Compound	Space group	Functional	Result
K₃MoF₇	Cm	r2SCAN+U	occupation n_3p per K atom 6.0; occupied K 3p band center relative to the valence band maximum -11.73 eV; occupation n_4d per Mo atom 3.4; occupied Mo 4d band center relative to the valence band maximum -3.55 eV; occupation n_2p per F atom 5.7; occupied F 2p band center relative to the valence band maximum -3.63 eV
Rb3Ag2CeCl9	P-3m1	r2SCAN+rVV10	hole eff. mass (ab plane) 4.4 m0; hole effective mass along the c axis 8.8 m0
Y₂CuAu	P2₁/m	r2SCAN	ρλ along the worst axis 20.7 ×10⁻¹⁶ Ω m²
Sr₅Np₅O₁₉	P1	r2SCAN+U	cell volume per atom 14.5 A^3/atom
Zr3Au4Ge2	P-62m	r2SCAN	cell volume per atom 18.6 A^3/atom
Zr₆Cu₇Zn₁₆	Fm3̄m	r2SCAN	unscreened free-electron (Drude) plasma energy 2.46 eV; lowest plasmon energy 14.76 eV; plasmonic quality factor −ε1/ε2 at 633 nm 0.20; total solar absorptance of an opaque surface 38 %; luminous transmittance of a 10 nm thick film 23 %; average interband ε₂ between 800 and 2500 nm 50
VAu₃Al	P1̄	r2SCAN	Drude plasma energy ħΩ_p 2.97 eV; root-mean-square Fermi velocity 3.74 ×10⁵ m/s; ρλ 23.9 ×10⁻¹⁶ Ω m²; smallest intraband plasma frequency 2.21 eV; maximum plasma frequency 3.90 eV; resistivity scaling figure of merit ρλ for the best axis 15.0 ×10⁻¹⁶ Ω m²
Fe₂MnGa	I4/mmm	r2SCAN	DOS at EF 0.84 per eV per atom
MnTiSe₄	P2/m	r2SCAN+rVV10	Js 0.27 T; degree of spin polarisation at the Fermi energy 76 %
Rb4TlSbCl12	P4/mmm	r2SCAN+rVV10	occupation n_4p per Rb atom 6.0; occupied Rb 4p band center relative to the valence band maximum -9.05 eV; occupation n_6s per Tl atom 1.0; occupied Tl 6s band center relative to the valence band maximum -5.69 eV; occupation n_6p per Tl atom 1.4; occupation n_5s per Sb atom 1.3
Ag₂MgF₄	Cmmm	r2SCAN	effective electron mass in the b direction 0.49 m0; electron effective mass along the c axis 0.58 m0; a-axis electron effective mass 0.61 m0
Ce(HPO3)2	P-3m1	r2SCAN+rVV10	mean atoms-in-molecules (AIM) charge on Ce 2.60 e; mean atoms-in-molecules (AIM) charge on H -0.56 e; mean atoms-in-molecules (AIM) charge on P 3.67 e; mean atoms-in-molecules (AIM) charge on O -1.47 e
Tl₃TiF₆	Immm	r2SCAN+U	Js 0.059 T
Sc3RhIn3Si2	P-62m	r2SCAN	occupation n_5p per In atom 2.3; DOS-weighted average of E − EF over occupied In 5p states -3.90 eV; occupation n_3p per Si atom 3.2; DOS-weighted average of E − EF over occupied Si 3p states -3.36 eV
BaAg₃Ga	Fmm2	r2SCAN	elastic stiffness C44 18.9 GPa; elastic stiffness C55 19.7 GPa; elastic stiffness C66 37.5 GPa
Pd₁₂Pt₃Zn	P4/mmm	r2SCAN	DOS at EF 1.45 per eV per atom
CaSc2MgAu4	R-3m	r2SCAN	elastic stiffness C11 154 GPa; elastic stiffness C12 64.2 GPa; elastic stiffness C13 55.4 GPa; elastic stiffness C33 68.7 GPa; elastic stiffness C44 29.1 GPa; elastic stiffness C14 -10.7 GPa
Mg₂GaCrN₄	Pmn2₁	r2SCAN	band gap pressure coefficient 1.7 meV/GPa; calculated bandgap volume deformation potential αV -0.26 eV; calculated V(∂Eg^dir/∂V) -0.32 eV; d ln μ/d ln V of the magnetic moment μ 0.55; modulus of hydrostatic compression 156 GPa
TlIn₂AlF₆	P1̄	r2SCAN	hole mass 18° off [111] 0.54 m0; hole mass 18° off [11̄1̄] 1.4 m0; hole mass 14° off [011̄] 11 m0
Cs4P2Se9	C2/c	r2SCAN+rVV10	electron band mass 2.10 m0
C₁₆H₁₆N₂O	P1̄	r2SCAN+rVV10	occupation n_2p per C atom 2.8; occupied C 2p band center relative to the valence band maximum -5.63 eV; occupation n_1s per H atom 0.7; occupied H 1s band center relative to the valence band maximum -6.27 eV; occupation n_2p per O atom 4.6; occupied O 2p band center relative to the valence band maximum -3.27 eV
KNa₂Sn₂Br₇	Imm2	r2SCAN+rVV10	a-axis electron effective mass 0.12 m0; electron effective mass along the c axis 0.39 m0; effective electron mass in the b direction 5.3 m0
Sc3Cu4Sn2	P-62m	r2SCAN	N(EF) with SOC 0.62 per eV per atom
Rb₂HgSnTe₄	I4̄2m	r2SCAN+rVV10 shifted to the HSE06 gap	long-wavelength index of refraction 2.76; electronic dielectric constant 7.63; optical constant n at 589 nm 3.55; static electronic birefringence 0.374; birefringence at 589 nm 0.562; energy at which direct absorption first reaches 1 per micrometre 1.78 eV